Simulation summary

Formula  Case  Method  Remark  Result
rutile tin(IV) oxide  zinc substituting for tin neighboring antimony substituting for tin, 0 charge state, S = 1/2, symmetry close to Cs  r2SCAN on HSE06 geometries  -  total spin population on the O atoms 1.02 electrons; total spin population on the Sb atoms 0.00 electrons; total spin population on the Sn atoms -0.02 electrons; total spin population on the Zn atoms 0.00 electrons
baddeleyite (zirconium(IV) oxide)  vanadium substituting for zirconium, q = +2, S = 1/2, approximately C1 symmetry  hybrid DFT (HSE06)  a lower, rearranged state exists  total spin population on the O atoms 1.05 electrons; total spin population on the V atoms -0.02 electrons; total spin population on the Zr atoms -0.03 electrons